Computed values

## VRh7 [P-6m2]
SevenNet-l3i5 (machine-learned potential) results
frequency of the lowest Γ-point optical mode (negative values denote imaginary frequencies): 53.56 cm^-1

## ferrous pyrophosphate (Fe2P2O7) [C2/m]
PBE0 results
net magnetization: 0.73 μ_B/atom

## RuPd3Ni2Si3 [Amm2]
PET-OMat-S (machine-learned potential) results
bulk elastic modulus: 187 GPa

## LaPd4Ag [F-43m]
PBEsol+SOC results
average DOS within approximately ±0.2 eV of the Fermi level: 0.807 states/eV per atom